First-principles data

BaNiO3 (P63mc), Re substituting for Ni, 1 in 6; PBEsol+SOC; total magnetization of the cell 2.994 Bohr magnetons; largest atomic spin magnetic moment 1.033 Bohr magnetons; highest atom-resolved orbital moment m<sub>L</sub> in absolute value 0.064 Bohr magnetons